DFT-r2SCAN gives InGa2N3 [I-4m2] (uniaxially strained by +3% along [001]) an atomic volume of 13 Å^3/atom. DFT-PBEsol predicts that CaInAlGe2 [P3m1] has an electrical resistivity at 300 K of 48 μΩ cm. DFT-r2SCAN gives CaZn3Se4 [R3m] an atomic volume of 25 Å^3/atom. TASK predicts that BF2 [P2_1/c] (under an applied pressure of 4 GPa) has a theoretical direct band gap of 6.580 eV.